DFT results

Hf2SnSSe5 [Cm] by M06-HF => calculated band gap 5.01 eV
Ca4PdS6 [R-3c] by PBEsol (remark: without LO-TO splitting) => highest zone-center phonon frequency 293 cm⁻¹